Within r2SCAN, the (10-10) surface of Ti6BP2 [P-62m] (22.6 Å film) is found to have a work function of 3.85 eV.

a (110)-oriented monoclinic Pd₅Ag₂ surface [C2/c] (9.0 Å thick) was studied in PBEsol, where its calculated band gap equals 0.00 eV.

a (110)-oriented monoclinic SnGe₂Te₆ surface [C2/c] (8.7 Å thick) was studied in LDA (remark: doubtful: it includes the strain energy of another functional's geometry), where its surface energy equals 0.32 J/m2.

a (100)-oriented orthorhombic FeCo₃Pd₃ surface [Imm2] (6.6 Å thick) was studied in r2SCAN (remark: doubtful: it includes the strain energy of another functional's geometry), where its surface energy equals 1.91 J/m2.

A Si-on-C substitution (SiC) (site 3 of 3) in triclinic Cu₂C₃S₃ [P-1] (substituted fraction x = 1/12) was studied in r2SCAN, where its density of states within about 0.4 eV of the Fermi level equals 0.218 states/eV per atom.

Within HSE06, an O-on-C substitution (OC) (site 1 of 2) in trigonal TaNb₂CN₂ [P3m1] (substituted fraction x = 1/8) is found to have a density of states within about 0.4 eV of the Fermi level of 0.229 states/eV per atom.

monoclinic MgZn₃Si₂O₈ [C2] was studied in revTPSS, where its calculated widest gap near the Fermi level equals 3.100 eV and its calculated gap between filled and empty levels equals 3.100 eV.

tetragonal Fe₁₄CoNi [I4/mmm] was studied in WC, where its net moment equals 2.15 μB/atom.

Within r2SCAN+SOC, the (100) surface of Ta2Nb4CN5 [C2/m] (11.3 Å film) is found to have a surface energy of 2.59 J/m2.

A neutral Ga vacancy in GaAl3PAs3 [P3m1] (32-atom cell) was studied in r2SCAN (remark: doubtful: the moment doesn't fit the electron count, so bands are partly filled on this k-mesh), where its net spin moment of the cell equals 1.115 μB and its largest spin moment on one atom equals 0.279 μB.

Within r2SCAN, a W-on-Hf substitution (WHf) in tetragonal HfTiGa₂ [P4/mmm] (substituted fraction x = 1/8) is found to have a lattice constant a of 4.061 Å, a lattice constant c of 4.020 Å, a mean distance from the doped site to its 12 nearest neighbours of 2.800 Å and a change in volume per atom of -1.323 %.

Within r2SCAN, Zr substituting for Ti in TiRh5 [Cmmm] (1 in 6) is found to have a density of states within about 0.4 eV of the Fermi level of 0.988 states/eV per atom.

Within r2SCAN+SOC, a Fe-on-Ni substitution (FeNi) in tetragonal WCo₂Ni [P4/mmm] (substituted fraction x = 1/8) (remark: doubtful: the average over energy may be far from the value at the Fermi level itself, and can even change the other way) is found to have a density of states within about 0.4 eV of the Fermi level of 0.752 states/eV per atom.

Within PET-OMat-S (machine-learned potential), a neutral missing N atom (VN) (site 6 of 6) in trigonal Zr₄TiNbN₆ [P3m1] (48-atom supercell, referenced to the pure elements) is found to have a defect formation energy of 3.24 eV.

Within r2SCAN, a neutral Ni vacancy (site 2 of 4) in Mg3HfNi8 [Cm] (36-atom cell) is found to have a density of states within about 0.4 eV of the Fermi level of 0.852 states/eV per atom.

monoclinic Cd₂HfSnO₆ [P2₁/c] was studied in r2SCAN, where its mean electron mass equals 0.28 m_e.

Within r2SCAN+rVV10, a neutral Ta-on-W antisite defect (TaW) (next to 1 S and 5 Se) in monoclinic TaW₃S₃Se₅ [Cm] (24-atom simulation cell) is found to have a density of states within about 0.4 eV of the Fermi level of 0.407 states/eV per atom.

BaAgBiS3 [P21/m] was studied in GW (G0W0 from r2SCAN), where its calculated band gap equals 1.85 eV.

Within PBEsol, monoclinic Ca₂Co₄Ga₅Ge [Cm] (middle dopant pair) is found to have a density of states within about 0.4 eV of the Fermi level of 0.637 states/eV per atom and an interaction energy of the pair (negative for attraction) of -0.158 eV.

A Bi-on-Si substitution (BiSi) (next to 3 C and 1 Ge) in trigonal SnSi₃C₂Ge₂ [P3m1] (substituted fraction x = 1/12) was studied in AM05, where its density of states within about 0.4 eV of the Fermi level equals 0.114 states/eV per atom.

Within mBJ, a neutral Te-on-S antisite defect (TeS) in triclinic Pb₄SSe₂Te [P-1] (32-atom simulation cell) is found to have a calculated widest gap near the Fermi level of 1.035 eV and a calculated gap between filled and empty levels of 1.035 eV.

Within PBEsol+DMFT, Mg substituting for Ta in L12 TaCo3 [Pm-3m] (1 in 8) is found to have a largest lasting moment of a d shell in the paramagnet of 0.287 μB and a largest instantaneous moment of a d shell of 1.447 μB.

tetragonal ScHfRhZn [P4mm] was studied in r2SCAN, where its energy of formation equals -0.65 eV/atom.

Sb substituting for Ti in C54 TiSi2 [Fddd] (1 in 12) was studied in r2SCAN, where its density of states within about 0.4 eV of the Fermi level equals 0.368 states/eV per atom.